LiNbRhAl (space group F-43m)
functional: PBEsol
polycrystalline longitudinal sound velocity: 6.471 km s⁻¹
shear sound speed (polycrystalline): 3.656 km s⁻¹
Debye temperature (elastic): 500.7 K

C3H3BrO2 (space group Cmc2_1), at p = 1 GPa
functional: rVV10
harmonic mean of the directional hole effective masses: 4.119 m_0
median optical transition energy: 7.678 eV

Ba2BrKO6 (space group Fm-3m)
functional: MACE-MPA-0 (machine-learned potential)
formation enthalpy: -1.43 eV/atom

Pb2Mg3S4Se (space group R3m)
functional: r2SCAN
mass density: 4.180 g cm⁻³
average nearest-neighbor distance ⟨dNN⟩: 2.573 angstrom
lattice parameter along the a axis: 4.123 angstrom
unit cell dimension c: 56.23 angstrom
average of the 4 shortest interatomic distances from the Mg site: 2.493 angstrom